Calculated properties

crystal, system, method, remark, result
Hf-O bond breaking by H2O in the water-solvated Hf(OH)₃-OHf(OH)₃ cluster model of HfO₂, "1 additional explicit water molecule(s), neat water, hydrolysis pathway", PBE0-D3(BJ)/SMD//B3LYP-D4, "this method missed its lab check; the metal has fewer neighbors than in many solids, so may react far more easily than its film; the metal may hold too few waters; ωB97M-V's barriers on metals are below measured ones; forms with a further bridge, which can be much lower, were left out", largest free energy barrier at 25 °C measured from the reactants or any preceding minimum 37.4 kJ mol⁻¹; log10 of the Eyring rate constant per bond (s⁻¹) in pure water at 25 °C 6.2
aqueous cleavage of the Si-O bond of the silicon oxynitride cluster model Si(NH₂)(OH)₂-OSiH₃ by OH⁻ with N(CH₃)₄⁺, "1 M pre-complexed etchant, +3 explicit H2O, associative route, alternative to the lowest route found", r2SCAN-D4/SMD//B3LYP-D4, this method missed its lab check, largest free energy barrier at 25 °C measured from the reactants or any preceding minimum 59.2 kJ mol⁻¹
Si–O bond hydrolysis of SiH(SiH₃)₂–OH (Si cluster model) in water, "neat H₂O, 3 added explicit H₂O, associative route other than the lowest-lying one located", r2SCAN-D4/SMD//B3LYP-D4, this method missed its lab check, largest free energy barrier at 25 °C measured from the reactants or any preceding minimum 82.9 kJ mol⁻¹
the aqueous cleavage of the Ga-As bond of Ga(OH)2(H2O)-AsH2 (a cluster model of GaAs) by water, "3 further explicit waters, in pure water, hydrolysis", LC-ωPBE-D3(BJ)/SMD//B3LYP-D4, "this method missed its lab check; the metal has fewer neighbors than in many solids, so may react far more easily than its film; the metal may hold too few waters; ωB97M-V's barriers on metals are below measured ones", largest free energy barrier at 25 °C measured from the reactants or any preceding minimum 61.4 kJ mol⁻¹; log10 of the Eyring rate constant per bond (s⁻¹) in pure water at 25 °C 2.0
"Si-Ge bond breaking by H2O, with assistance from H₃PO₄, in the water-solvated SiH(OH)₂-GeH₃ cluster model of SiGe", "with 3 extra explicit water molecules and 1 M etchant, via an associative route other than the lowest route identified", LC-ωPBE-D3(BJ)/SMD//B3LYP-D4, this method missed its lab check; ωB97M-V's barriers for Ge and SiGe are far above those from measured etch rates, largest free energy barrier at 25 °C measured from the reactants or any preceding minimum 101.7 kJ mol⁻¹
the aqueous cleavage of the B-O bond of B(OH)2-OSi(OH)3 (a cluster model of borosilicate glass) by H3PO4, "4 further explicit waters, etchant at 1 mol/L, an alternative to the lowest path found, associative path", r2SCAN-D4/SMD//B3LYP-D4, this method missed its lab check, largest free energy barrier at 25 °C measured from the reactants or any preceding minimum 52.9 kJ mol⁻¹
the aqueous cleavage of the Si-H bond of SiH(OH)2-H by HF, "3 further explicit waters, etchant at 1 mol/L, an alternative to the lowest path found, associative path", r2SCAN-D4/SMD//B3LYP-D4, this method missed its lab check; a structure keeps a stray imaginary mode, largest free energy barrier at 25 °C measured from the reactants or any preceding minimum 52.7 kJ mol⁻¹
"HF-mediated aqueous cleavage, with H₃O⁺, of the Si-Si bond of SiF₂-Si on a cage edge, in a ten-atom silicon cluster model capped with H mimicking a (100) face", "1 M pre-complexed etchant, +3 explicit H2O, associative route", LC-ωPBE-D3(BJ)/SMD//B3LYP-D4, "this method missed its lab check; B3LYP-D4 and ωB97M-V disagree, so the saddle may be misplaced", largest free energy barrier at 25 °C measured from the reactants or any preceding minimum 120.6 kJ mol⁻¹; decadic logarithm of the Eyring–Polanyi rate per bond in s⁻¹ at 25 °C with the pre-formed etchant complex at 1 mol dm⁻³ -8.3
aqueous Al–P oxidation reaction between Br₂ and the Al(OH)₂(H₂O)–PH₂ molecular cluster model of AlP, multistep oxidation in 1 M etchant with 3 extra explicit solvent waters, r2SCAN-D4/SMD//B3LYP-D4, "this method missed its lab check; rough, as its top isn't a saddle; the metal has fewer neighbors than in many solids, so may react far more easily than its film; the metal may hold too few waters; ωB97M-V's barriers on metals are below measured ones", "largest free energy barrier at 25 °C measured from the reactants or any preceding minimum 0.0 kJ mol⁻¹; log₁₀(k_TST/s⁻¹) per bond (25 °C, [etchant] = 1 M) 12.8"
aqueous In–P oxidation reaction between Br₂ and the InCl₂(H₂O)–PH₂ molecular cluster model of InP, "3 additional explicit water molecules, 1 M etchant, stepwise oxidation, alternative to the lowest pathway found", LC-ωPBE-D3(BJ)/SMD//B3LYP-D4, "this method missed its lab check; rough, as a constrained structure stands in for a saddle; the metal has fewer neighbors than in many solids, so may react far more easily than its film; the metal may hold too few waters; ωB97M-V's barriers on metals are below measured ones", largest free energy barrier at 25 °C measured from the reactants or any preceding minimum 22.8 kJ mol⁻¹
Ge–Ge bond scission in Ge(GeH₃)₂(OH)-GeH₃ (Ge cluster model) by aqueous HF₂⁻ in the presence of NH₄⁺, "1 M pre-complexed etchant, +3 explicit H2O, associative route, alternative to the lowest route found", r2SCAN-D4/SMD//B3LYP-D4, "this method missed its lab check; rough, as a constrained structure stands in for a saddle; ωB97M-V's barriers for Ge and SiGe are far above those from measured etch rates", largest free energy barrier at 25 °C measured from the reactants or any preceding minimum 135.2 kJ mol⁻¹
the aqueous cleavage of the Si-Si bond of SiF3-Si(GeH3)3 (a cluster model of SiGe) by water, "3 further explicit waters, in pure water, an alternative to the lowest path found, associative path", r2SCAN-D4/SMD//B3LYP-D4, this method missed its lab check, largest free energy barrier at 25 °C measured from the reactants or any preceding minimum 71.1 kJ mol⁻¹
wet-etch step in which aqueous OH⁻ breaks the Sn-O bond of the SnO₂ cluster model Sn(OH)F₂-OSn(OH)₃, "hydrolysis reaction, 3 additional explicit waters, etchant concentration 1 mol/L", ωB97M-V/C-PCM//B3LYP-D4, "this method missed its lab check; the metal has fewer neighbors than in many solids, so may react far more easily than its film; the metal may hold too few waters; ωB97M-V's barriers on metals are below measured ones; forms with a further bridge, which can be much lower, were left out", "largest free energy barrier at 25 °C measured from the reactants or any preceding minimum 55.3 kJ mol⁻¹; log₁₀(k_TST/s⁻¹) per bond (25 °C, [etchant] = 1 M) 3.1"
the aqueous oxidation of the Si-Ge bond of SiH(GeH3)2-GeH3 (a cluster model of SiGe) by H2O2 with NH3, "3 further explicit waters, etchant at 1 mol/L, its parts already together, multistep oxidation", r2SCAN-D4/SMD//B3LYP-D4, this method missed its lab check; ωB97M-V's barriers for Ge and SiGe are far above those from measured etch rates, largest free energy barrier at 25 °C measured from the reactants or any preceding minimum 59.0 kJ mol⁻¹; decadic logarithm of the Eyring–Polanyi rate per bond in s⁻¹ at 25 °C with the pre-formed etchant complex at 1 mol dm⁻³ 2.5
Si-N cleavage reaction in silicon nitride wet etching by aqueous HF₂⁻ (model cluster Si(OH)₃-NHSiH₃), "no further explicit solvent waters, etchant at 1 M, associative pathway", DLPNO-CCSD(T)/CBS//B3LYP-D4 plus ωB97M-V/SMD solvation, this method missed its lab check; with so few waters the barrier may be far off; ωB97M-V's Si-N barriers are far below those from measured etch rates, "largest free energy barrier at 25 °C measured from the reactants or any preceding minimum 42.2 kJ mol⁻¹; log₁₀(k_TST/s⁻¹) per bond (25 °C, [etchant] = 1 M) 5.4"
In-N bond breaking by H2O in the water-solvated In(NH₂)₂(NH₃)-NHIn(NH₂)₂(NH₃) cluster model of InN, "+3 explicit H2O, pure H2O, hydrolysis", LC-ωPBE-D3(BJ)/SMD//B3LYP-D4, "this method missed its lab check; the metal has fewer neighbors than in many solids, so may react far more easily than its film; the metal may hold too few waters; ωB97M-V's barriers on metals are below measured ones; forms with a further bridge, which can be much lower, were left out", largest free energy barrier at 25 °C measured from the reactants or any preceding minimum 43.6 kJ mol⁻¹; log10 of the Eyring rate constant per bond (s⁻¹) in pure water at 25 °C 5.2